compound, symmetry, system, method, remark, result
Na3AgAu2C6, C2/m, -, PBEsol, -, bulk elastic modulus 48 GPa
NiCu3(110), P4/mmm, 7.1 Å slab, HSE06, doubtful: it includes the strain energy of another functional's geometry, surface formation energy 1.60 J m-2
Ca2PdCuAl4, Amm2, -, HISS, -, DOS near E_F (about ±0.4 eV) 0.308 states/eV per atom
Y5RuCu4(110), P4/mmm, 9.6 Å slab, PBEsol, -, theoretical E_gap 0.00 eV
Y2Ir3AuSi4, C222, "neutral Si on the Au site (Si_Au), supercell size: 40 atoms", vdW-DF-cx, -, DOS near E_F (about ±0.4 eV) 0.507 states/eV per atom
Mg2Zn3Se4Te, R3m, "neutral Mg vacancy (next to 1 Se and 3 Te), 40-atom cell, from the pure elements", PBEsol, doubtful, formation energy E_f 2.70 eV
Sc5P4Se, I4/m, -, PET-OMat-S (machine-learned potential), -, volume 19.1 Å3/atom
Sr2Pd, I4/mcm, -, PBEsol, -, heat of formation -0.38 eV per atom